Computed values

HSE06 gives an Ag₅Cu(010) slab in Amm2 (4.2 Å film) (remark: doubtful: it includes the strain energy of another functional's geometry) a surface energy of 0.93 J/m2.

HISS+SOC predicts that a sheet of TlCl₂Br in Cm (2 layers) (remark: doubtful) has an ionization energy of 8.34 eV.